DFT results

Q: What does r2SCAN meta-GGA give for tetragonal La2O2(SO4) [I-42m]?
A: The DOS effective mass md* of the conduction band is 2.6 m₀, the Nc at 300 K is 1.1e+20 cm⁻³, the energy separation between the two lowest conduction bands is 0.06 eV, the hole mass is 2.8 m₀, the hole DOS effective mass is 12 m₀ and the effective density of states for holes at T = 300 K is 1.1e+21 cm⁻³.

Q: What does r2SCAN meta-GGA give for tetragonal ScRu2Ga2 [P4/mbm]?
A: The reflection dip wavelength λ_dip is 410 nm and the reflectance at the local minimum of the reflection spectrum is 38 %.

Task: estimate the r2SCAN meta-GGA result for RuPt8 [I4/mmm].
Answer: Curie point temperature 479 K, molecular-field ordering temperature 658 K and bandwidth of the spin-wave dispersion 955 meV

Q: What does r2SCAN meta-GGA give for tetragonal NdGa2Al2 [I4/mmm]?
A: The number of electrons in occupied 3p states per Al atom is 2.0 and the aluminum 3p band centre (filled states only, Fermi level at zero) is -4.30 eV.

Q: What does r2SCAN meta-GGA give for monoclinic SrNiPdBi2 [P21/m]?
A: The Fermi-level DOS including spin-orbit effects is 0.52 per eV per atom.

Q: What does r2SCAN meta-GGA give for tetragonal Y2Ti2Si2C [I4/mmm]?
A: The number of electrons in occupied 2p states per C atom is 3.3 and the carbon 2p band centre (filled states only, Fermi level at zero) is -3.50 eV.

Task: estimate the r²SCAN+rVV10 result for monoclinic Tl2Y2ZrSe6 [C2/m].
Answer: mean atomic volume 29.5 A^3/atom

Q: What does r2SCAN meta-GGA give for orthorhombic K3WN3 [Cmcm]?
A: The distance to the convex hull is 0.0 meV per atom, the cohesive energy per atom is 4.14 eV per atom, the calculated density is 4.10 g/cm3 and the spin-orbit-corrected formation energy per atom is -0.580 eV per atom.

Q: What does r2SCAN meta-GGA give for orthorhombic Zr3SiO [Cmcm]?
A: The interband contribution to ε2 at 0.5 eV is 51, the interband contribution to ε2 at 0.75 eV is 46, the interband contribution to ε2 at 1 eV is 35, the interband contribution to ε2 at 1.25 eV is 28, the interband contribution to ε2 at 1.5 eV is 22 and the interband contribution to ε2 at 2 eV is 20.

Q: What does r2SCAN meta-GGA give for tetragonal Mg4Pd15Sn [P4/mmm]?
A: The mean atomic volume is 15.4 A^3/atom.

Q: What does r²SCAN+rVV10 give for orthorhombic Cs2FeMoS4 [Fddd]?
A: The distance between the nearest iron and sulfur atoms is 2.26 angstrom, the distance between the nearest molybdenum and sulfur atoms is 2.28 angstrom and the distance between the nearest cesium and sulfur atoms is 3.57 angstrom.

Task: estimate the r2SCAN meta-GGA result for monoclinic BaAg9Zn3 [C2/m].
Answer: unscreened free-electron (Drude) plasma energy 5.31 eV, minimum unscreened plasma energy over polarizations 5.10 eV, energy of the lowest-lying plasmon 7.45 eV, plasmonic quality factor −ε1/ε2 at 633 nm 1.6, solar absorptance αs (opaque) 22 % and daylight transmittance of a 10 nm film 35 %